Calculated properties

Task: estimate the r2SCAN+rVV10 result for BaAg2Cl6 [Immm].
Answer: calculated band gap 0.00 eV